We ran RPBE ΔSCF on r²SCAN+rVV10 geometries on a surface Co atom (bonded to 9 Co, and to 2 Si of the adsorbate; 0.1 Å above the adsorbate-free surface's top heavy atom) beside reacted Si2H6 (split into H4Si2 (on Co) and 2 × H (on Co)) on pristine Co(0001) (coverage = 1.19/nm2) (remark: its lab check passed, but had no case like this; its calibration, in a metal, may not carry over; other products may be lower; about the mean of a spin-split line) and found that its Co 2p3/2 BE (vs. EF, one-point calibration to experiment) is 778.31 eV. When a surface Co atom (bonded to 7 Si, and to B of the adsorbate; 0.5 Å below the adsorbate-free surface's top heavy atom) beside reacted BCl3 (split into BCl2 (on Co and Si) and Cl (on Co and Si)) on CoSi2(111) without adsorbates, its outer trilayer consisting of one Co plane between two Si planes (coverage = 0.91/nm2) is calculated with PBEsol ΔSCF on r²SCAN+rVV10 geometries (remark: its lab check passed, but had no case like this; its calibration, in a metal, may not carry over; other products may be lower), the Co 2p3/2 BE (vs. EF, one-point calibration to experiment) is 778.85 eV.